1. C5H5NOS in Pna21: r²SCAN+rVV10 conduction-band effective mass along c 6.0 m₀, effective mass of electrons along the crystallographic b axis 7.4 m₀, conduction-band effective mass along a 22 m₀
2. SrBaSi in Pnma: r²SCAN effective mass of electrons along the crystallographic b axis 0.082 m₀, conduction-band effective mass along a 0.39 m₀, conduction-band effective mass along c 0.48 m₀
3. CoS2O6F2 (cobalt(II) fluorosulfate) in P-3: r²SCAN+U+rVV10 conduction-band effective mass parallel to the ab plane 14 m₀
4. C5H6F6O2 in P1: r²SCAN+rVV10 electron effective mass at 39° from c* 0.84 m₀, electron effective mass m_e* at 3° from a 0.94 m₀, m_e* at 39° from b 6.6 m₀
5. MnZnMg14O16 in P4/mmm: r²SCAN+U conduction-band effective mass parallel to the ab plane 0.38 m₀, conduction-band effective mass along c 0.37 m₀
6. RhRb4SbCl12 in P4/mmm: r²SCAN+rVV10 conduction-band effective mass parallel to the ab plane 0.94 m₀, conduction-band effective mass along c 1.6 m₀
7. CuBF4 (copper(I) tetrafluoroborate) in P21/c: r²SCAN effective mass of electrons along the crystallographic b axis 1.0 m₀, conduction-band effective mass along a 1.1 m₀, effective electron mass along c* 1.5 m₀
8. Dy3NTe3 in P21/c: r²SCAN+rVV10 electron effective mass at 4° from c* 0.71 m₀, electron effective mass m_e* at 4° from a 1.5 m₀, effective mass of electrons along the crystallographic b axis 1.5 m₀
9. C5H4ClNO2 in P21/c: r²SCAN+rVV10 m_e* at 7° from the (100) plane normal 1.1 m₀, effective mass m_n* for electrons 7° away from the c axis 1.4 m₀, effective mass of electrons along the crystallographic b axis 8.7 m₀
10. MgLuCsSe3 in Cmcm: r²SCAN+rVV10 conduction-band effective mass along a 0.24 m₀, conduction-band effective mass along c 1.1 m₀, effective mass of electrons along the crystallographic b axis 1.2 m₀
11. Nb2CoBaO8 in P-1: r²SCAN+U effective mass of electrons along the crystallographic b axis 9.3 m₀
12. Sn5Pt5Nb4 in I-4: r²SCAN conduction-band effective mass parallel to the ab plane 1.1 m₀, conduction-band effective mass along c 0.38 m₀
13. KTlAgBr6 in C2: r²SCAN+rVV10 effective mass of electrons along the crystallographic b axis 2.1 m₀, effective mass m_n* for electrons 2° away from the c axis 12 m₀, m_e* at 2° from the (100) plane normal 43 m₀
14. UIn3Br7 in P1: r²SCAN+U electron mass 7° off the [1−10] direction 12 m₀, effective mass m_n* for electrons 4° away from the c axis 22 m₀
15. Ba2HOBr in Cmme: r²SCAN+rVV10 effective mass of electrons along the crystallographic b axis 0.67 m₀, conduction-band effective mass along c 0.82 m₀, conduction-band effective mass along a 0.89 m₀
16. Rb2TeS4 in C2/m: r²SCAN+rVV10 electron mass 23° off the [101] direction 0.56 m₀, electron mass 19° off the [10−1] direction 1.5 m₀, effective mass of electrons along the crystallographic b axis 3.9 m₀
17. HgMg3Br8 in R-3m: r²SCAN+rVV10 conduction-band effective mass parallel to the ab plane 0.33 m₀, conduction-band effective mass along c 0.53 m₀
18. C14H13BrN2O2S in P-1: r²SCAN+rVV10 electron effective mass m_e* at 3° from a 3.8 m₀, electron effective mass at 5° from c* 8.9 m₀
19. MoTlHBr6 in C2: r²SCAN+U+rVV10 electron effective mass m_e* at 2° from a 9.2 m₀, effective mass of electrons along the crystallographic b axis 41 m₀
20. AcSb5O12 in R-3m: r²SCAN conduction-band effective mass parallel to the ab plane 1.2 m₀, conduction-band effective mass along c 1.6 m₀
21. Rb3AgTe2 in R-3c: r²SCAN+rVV10 conduction-band effective mass parallel to the ab plane 0.45 m₀, conduction-band effective mass along c 0.22 m₀
22. NiAgF3 in R-3c: r²SCAN+U conduction-band effective mass parallel to the ab plane 0.46 m₀, conduction-band effective mass along c 0.49 m₀
23. Lu2PoS2 in Immm: r²SCAN+rVV10 conduction-band effective mass along c 0.39 m₀, conduction-band effective mass along a 0.76 m₀, effective mass of electrons along the crystallographic b axis 0.77 m₀
24. CeOI in P4/nmm: r²SCAN+rVV10 conduction-band effective mass parallel to the ab plane 1.7 m₀
25. BaZnSe2O6 in P21/c: r²SCAN effective mass m_n* for electrons 10° away from the c axis 1.5 m₀, m_e* at 10° from the (100) plane normal 2.9 m₀, effective mass of electrons along the crystallographic b axis 9.6 m₀
26. Bi2CdCaK2 in Ibam: r²SCAN+rVV10 conduction-band effective mass along c 0.11 m₀, effective mass of electrons along the crystallographic b axis 0.16 m₀, conduction-band effective mass along a 0.16 m₀
27. Cu2BaO3 in Cmmm: r²SCAN effective mass of electrons along the crystallographic b axis 1.2 m₀, conduction-band effective mass along a 2.1 m₀, conduction-band effective mass along c 13 m₀
28. VAgRb2Br6 in C2/m: r²SCAN+U+rVV10 effective mass of electrons along the crystallographic b axis 2.8 m₀, conduction-band effective mass along a 39 m₀
29. HfBiCa2O6 in R3: r²SCAN conduction-band effective mass parallel to the ab plane 3.9 m₀, conduction-band effective mass along c 3.4 m₀
30. K3CaHAs2O8 in C2/m: r²SCAN electron mass 12° off the [101] direction 0.48 m₀, electron effective mass perpendicular to that direction 0.51 m₀
31. MnCoAsO6 in C2/c: r²SCAN+U effective mass m_n* for electrons 13° away from the c axis 2.6 m₀, m_e* at 13° from the (100) plane normal 16 m₀
32. IrRuBa3LiO9 in P63mc: r²SCAN conduction-band effective mass parallel to the ab plane 2.0 m₀, conduction-band effective mass along c 4.3 m₀